First-principles data

DFT-r2SCAN predicts that an intermetallic Ru2CuAl3(101) slab (space group P4/mmm) (11.4 Å thick) has a γ_surf of 2.63 J/m².
BEEF-vdW predicts that Au_Pd (site 1 of 2) in intermetallic MgPd2Cu (space group I4/mmm) (1 in every 16 substituted) (remark: doubtful: it includes the strain energy of another functional's geometry) has a substitution energy of 0.34 eV.
DFT-PBEsol predicts that neutral V_O (next to 1 Cd) in Ba2 Cd1 O2 S2 Zn1 (space group P3m1) (periodic cell with 32 atoms) (remark: doubtful) has a calculated widest gap in the density of states around EF of 0.926 eV.
DFT-r2SCAN predicts that Br5 Cs2 I1 Pb2 (space group Cm) has an incompressibility of 17 GPa.
r²SCAN+rVV10 predicts that Fe_Mn in yttrium manganese nickel phosphide Y2MnNi4P3 (space group P-4m2) (1 in every 4 substituted) has a DOS within ~0.4 eV of EF of 0.529 states/eV per atom, a spin polarisation in the vicinity of the Fermi level of -3.08 %, a net spin magnetisation per cell of 14.68 μ_B and a max. atomic spin moment ms of 3.526 μ_B.
DFT-PBEsol predicts that neutral V_F in Ba2 Br1 F2 I1 (space group P4mm) (periodic cell with 24 atoms) has a net spin magnetisation per cell of 1 μ_B and a max. atomic spin moment ms of 0.041 μ_B.
optB88-vdW gives MgTiPdIn (space group P4mm) a DOS within ~0.4 eV of EF of 0.812 states/eV per atom.
r²SCAN+D3(BJ) predicts that S2 Se4 Sn3 (space group C2/m) (remark: doubtful) has a directionally averaged hole effective mass (harmonic mean) of 0.478 m0.
DFT-r2SCAN gives an intermetallic Rh5CuAl4(110) slab (space group P4/mmm) (8.4 Å thick) a DOS within ~0.2 eV of EF of 0.503 states/eV per atom.
DFT-HSE06 predicts that a C1 Hf3 Si1(110) slab (space group Cmcm) (9.7 Å thick) has a DOS within ~0.2 eV of EF of 0.415 states/eV per atom.
DFT-PBEsol predicts that an intermetallic V2FePt6(10-10) slab (space group P-62m) (12.7 Å thick) (remark: not the ground state; doubtful: the cells may be in different spin or electronic states, so their differences needn't come from the stated change) has a magnetization M of 0.32 μ_B/atom.
DFT-PBEsol gives an As1 O4 Pr1(001) slab (space group I41/a) (5.7 Å thick) a γ_surf of 0.73 J/m².
MACE-MPA-0 (machine-learned potential) predicts that the strontium iridium gallium oxide Sr2IrGaO6 (space group C2/m) has a ΔEf of -2.05 eV per atom.
BLYP gives Ca1 Cl6 Cs1 Sb1 (space group P312) a calculated smallest valence-to-conduction band gap at the same k-point of 3.624 eV.
DFT-r2SCAN gives a (110)-cut slab of intermetallic TiPt2Al (with a thickness of about 8 Å) a vacuum work function of 4.58 eV.
DFT-HSE06 gives Tl_Hg (site 4 of 5) in Hg5 Mg1 Se1 Te5 (space group Cm) (x_Tl = 20%) a calculated energy separation between the highest filled and lowest empty states of 0.000 eV.